{"formula": "clean Cu(111) surface", "case": "Ru atom (in C8H8O2Ru; bonded to 6 C, and to 3 Cu of the surface) of reacted tricarbonyl(1,3-cyclohexadiene)ruthenium (split into C8H8O2Ru (on Cu) and CO (on Cu)), surface coverage 1.14 nm⁻²", "xc": "RPBE ΔSCF on r²SCAN+rVV10 geometries", "remark": "its lab check passed, but had no case like this; its calibration, in a metal, may not carry over; other products may be lower; less sure for a transition metal in a compound", "core-level Ru 3d5/2 binding energy (from the Fermi level, calibrated to one measured line) [eV]": 280.46}
{"formula": "surface reaction CH3C(CH)NC_ads → CH3C(C)NC_ads + H_ads on single-crystal Ni(111)", "xc": "harmonic transition-state theory on RPBE//rev-vdW-DF2", "log10 of the forward rate constant in s⁻¹ (200 °C)": 9.8, "log10 of the forward rate constant in s⁻¹ (300 °C)": 10.3, "log10 of the forward rate constant in s⁻¹ (400 °C)": 10.8, "log10 of the backward rate constant in s⁻¹ (300 °C, per site at unit coverages)": 8.2}
{"formula": "reaction of Si(CH3)3(OCH2CH3) with H2O in water to give CH3CH2OH and Si(OH)(CH3)3", "case": "solutes in molecular (undissociated) form, 1 M in pure water, implicit solvation only", "xc": "r²SCAN-D4/SMD//B3LYP-D4", "remark": "checked against only a few measurements", "Gibbs energy of reaction at 25 °C [kJ/mol]": -9.8}
{"formula": "wurtzite aluminium nitride", "case": "point defect Zn_Al, overall spin moment 1 μB when the defect charge is 0, 0 μB when it is -1", "xc": "HISS", "remark": "such values missed their lab check", "relaxation energy (charge 0, from the geometry of charge -1) [eV]": 0.78, "Huang Rhys factor (charge 0, from the geometry of charge -1)": 19, "effective phonon energy (charge 0, along the 0/-1 configuration coordinate) [meV]": 34, "relaxation energy (charge -1, from the geometry of charge 0) [eV]": 1.00, "Huang Rhys factor (charge -1, from the geometry of charge 0)": 20, "effective phonon energy (charge -1, along the 0/-1 configuration coordinate) [meV]": 43}
{"formula": "InGaZnO4 with an amorphous structure", "case": "O atom (bonded to 2 In and 1 Zn; 3.86 Å from the defect) at an O vacancy holding one H (charge -1; as H on metal; the missing O was bonded to 2 Ga and 1 Zn; nearest metals Zn at 1.6 Å, Ga at 1.8 Å, Ga at 1.9 Å, Zn at 3.2 Å and In at 3.3 Å)", "xc": "r²SCAN", "remark": "not checked against measurements; a learned potential made the glass; it may ionize in a larger cell; metals trap two of the electrons, and in HSE06 such forms are almost never as stable as charge +1; without the cell's charged background, about 0.2 eV higher per unit of positive charge; with the core hole its sign may differ", "initial-state O 1s binding-energy shift (relative to its element's mean in the defect-free film) [eV]": -0.22, "initial-state O 1s binding-energy shift (relative to the same atom without the defect) [eV]": 0.00}
{"formula": "sapphire (aluminum(III) oxide)", "case": "nearest-neighbor C_O–N_O pair, q = +2, S = 1/2, approximately C1 symmetry", "xc": "HSE", "net spin on all the Al atoms [electrons]": 0.14, "net spin on all the C atoms [electrons]": 0.54, "net spin on all the N atoms [electrons]": 0.14, "net spin on all the O atoms [electrons]": 0.17}
{"formula": "CH3NCH2/δ-Ni2Si(100) (Ni-terminated, axes b < a < c)", "xc": "rev-vdW-DF2", "shortest bond from adsorbate N to surface Ni [Å]": 1.93, "longest C-H bond length within the adsorbate [Å]": 1.10, "longest C-N bond length within the adsorbate [Å]": 1.47}
{"formula": "F⁻ formation from gaseous CFI3 by electron-induced ion-pair dissociation, leaving CI3⁺", "xc": "r²SCAN-D4//ωB97X-D3(BJ)", "remark": "not checked against measurements", "thermochemical threshold energy at 0 K [eV]": 8.26}
{"formula": "TaN(001)/m-HfO2(001)/TaN(001) MIM structure", "case": "Ta atom (bonded to 2 O at 2.07 to 2.11 Å, 4 N at 2.12 to 2.52 Å and 1 Ta at 2.78 Å; bonded to the added O; in the electrode's outer plane) at O on N's site (in the electrode's outer plane) in a stack", "xc": "r²SCAN", "remark": "one small model of the interface; the stack has a lower, rebuilt form", "Bader charge of Ta (ground state) [e]": 2.17}
{"formula": "amorphous-phase SiO2, θ(F) = 4.1 nm⁻²", "case": "etch step (*O)2SiF2 + Cl(g) → (*O)SiClF2 + *O• (Cl• breaking the Si-O back bond, from the Si side; once the site has reacted with 1 HF), bonded neighbors of one Si in the initial state: F (1.56 Å), F (1.57 Å), O (1.60 Å), O (1.60 Å), lateral cell area 1.45 nm²", "xc": "RPBE//r²SCAN+rVV10", "remark": "r2SCAN+rVV10 missed its lab check on barriers; one patch of a glass that a learned potential made; one site of one small amorphous model; semilocal DFT tends to lower or remove radicals' barriers; the surface is metastable, as it has a lower form", "activation barrier (from the adsorbed state) [eV]": 1.05, "reverse barrier [eV]": 0.00, "overall barrier (largest rise from any state to a later one) [eV]": 1.29}
{"formula": "amorphous Ga-Zn oxide (Ga:Zn = 1:1)", "case": "O atom (bonded to 3 Ga; 2.60 Å from the defect) at interstitial H (charge -1; as H on metal; nearest metals Zn at 1.7 Å, Zn at 1.8 Å, Ga at 2.5 Å, Zn at 3.1 Å and Ga at 3.3 Å)", "xc": "r²SCAN", "remark": "such values missed their lab check; a learned potential made the glass; usually not the lowest form at this charge", "quadrupole coupling C_Q of ¹⁷O [MHz]": 6.12, "field-gradient asymmetry η": 0.33}
{"formula": "gas-phase reaction MoO2F2 → MoO2F + F", "xc": "r²SCAN+rVV10//PBE0-D3(BJ)", "reaction enthalpy at 298 K [kJ/mol]": 567.6}
{"formula": "elementary step SiH2F2* → SiHF2* + H* over the silicon-terminated (021) facet of C49-phase TiSi2 (axis convention a < c < b)", "xc": "optB88-vdW//rev-vdW-DF2", "remark": "the same calculation in rev-vdW-DF2 missed its lab check", "activation barrier from the adsorbed reactant [eV]": 0.12, "energy of the transition state relative to the gas-phase reactant [eV]": -0.10}
{"formula": "O vacancy plus added NH near the interface between amorphous Al2O3 and the amorphous InGaZnO4 beneath it", "case": "depth in a-InGaZnO4 = 1.5 Å, relative to interface 1", "xc": "HISS", "remark": "one site in one model; the glass itself may hold the carrier; the same calculation in HSE06 missed its lab check", "transition level above valence band of amorphous InGaZnO4 (+2/0) [eV]": 2.64}
{"formula": "polar Pca2₁ ZrO2 containing Y on 6.25% of cation sites together with compensating O-site vacancies on 1.56% of O sites", "case": "Zr30Y2O63 SQS (one configuration), (001) film, in-plane strain +2% biaxial, single domain, long axis labelled 1, polarization axis labelled 3 with its sense taken from the fluorite parent", "xc": "r²SCAN+rVV10", "remark": "not checked against measurements", "piezoelectric constant d33,f of a clamped film (along its normal) [pm/V]": -6.21}
{"formula": "electron-induced loss of a singly charged bromine cation from gas-phase WCl3Br leaving neutral WCl3 and 2 free electrons", "xc": "ωB97M-V//ωB97X-D3(BJ)", "remark": "not checked against measurements", "thermochemical threshold energy at 0 K [eV]": 14.81}
{"formula": "wurtzite Al0.75Sc0.25N with 12.5% Ca on the cation sublattice compensated by V_N on 4.17% of N sites", "case": "0 GPa, one Al30Sc12Ca6N46 quasirandom supercell, spatially uniform +P to −P switching through P6_3/mmc", "xc": "r²SCAN+rVV10", "remark": "includes an atom's hop to another site", "volume per cation site (at the transition state) [Å³]": 22.81, "c/a ratio (at the transition state)": 1.265, "theoretical band gap (at the transition state) [eV]": 0.67}
{"formula": "clean Mo(110) surface", "case": "reaction CF3C2H4SH → C3H4F3S* + H* (by C-H scission), 1.12 nm² supercell", "xc": "RPBE//r²SCAN+rVV10", "remark": "not checked against measurements", "reaction energy (from the separated reactants to the adsorbed products, with the surface annealed) [eV]": -0.44}
{"formula": "second intermediate in the cleavage of the Si–N bond of the SiCN cluster model Si(CH3)2(NH2)-NHSiH3 by HF2⁻ in aqueous solution", "case": "3 further explicit waters, etchant at 1 mol/L, associative path; at this point: adduct", "xc": "B3LYP-D4/C-PCM", "Si-N distance (bond to the leaving group) [Å]": 1.865, "Si-F distance (new bond) [Å]": 1.755, "angle between the new bond and the bond to the leaving group [degrees]": 87}
{"formula": "amorphous oxide of Ga and Zn in the atomic ratio 1:2", "case": "O atom (of a hydroxyl; neighbours Zn at 2.03 Å (which has 4 O), Zn at 2.12 Å (4 O), Zn at 2.13 Å (4 O); H at 0.972 Å; 0.97 Å from the defect) at interstitial H (charge +1; as a hydroxyl; nearest metals Zn at 2.5 Å, Zn at 2.5 Å, Zn at 2.5 Å, Zn at 2.9 Å and Ga at 2.9 Å)", "xc": "LAK ΔSCF on r²SCAN geometries", "remark": "a learned potential made the glass; without the cell's charged background, about 0.2 eV higher per unit of positive charge", "core-level O 1s binding-energy shift (relative to its element's mean in the defect-free film) [eV]": 1.78}
{"formula": "transition state of the gas-phase protolysis Ru(C2H5)Cp(CO)2 + HCOOH → Ru(C2H5)(HCOO)(CO)2 + CpH", "case": "on the singlet potential energy surface", "xc": "ωB97X-V", "H-C distance (forming bond) [Å]": 1.40, "H-C Mayer bond order (forming bond)": 0.47}
{"formula": "tetragonal intermetallic Re2Al", "sg": "I4/mmm, No. 139", "case": "point defect V_Al", "xc": "r²SCAN", "remark": "not checked against measurements", "migration volume (in the basal plane) [Å³]": 6.8, "Vineyard attempt frequency (in the basal plane) [THz]": 2.9, "magnitude of the saddle's imaginary frequency (in the basal plane) [THz]": 7.8}
{"formula": "clean Rh(111) surface", "case": "O atom (in C2CoNO3; bonded to C; one of 2 alike) of reacted Co(CO)3(NO) (split into C2CoNO3 (on Rh) and CO (on Rh)), surface coverage 1.01 nm⁻²", "xc": "PBEsol ΔSCF on r²SCAN+rVV10 geometries", "remark": "not checked against measurements; other products may be lower", "core-level O 1s binding-energy shift (relative to O bonded to C in gaseous Co(CO)3(NO), after adding the adsorbate-free surface's work function) [eV]": -3.63}
{"formula": "Si2H6 adsorbed on the Si-terminated TaSi2(10-12) surface", "xc": "optB88-vdW//rev-vdW-DF2", "remark": "the same calculation in rev-vdW-DF2 missed its lab check on binding energies; an adsorbate has partly split", "harmonic free energy of adsorption at 10 Pa (200 °C) [eV]": 0.14, "harmonic free energy of adsorption at 10 Pa (300 °C) [eV]": 0.41, "harmonic free energy of adsorption at 10 Pa (400 °C) [eV]": 0.68}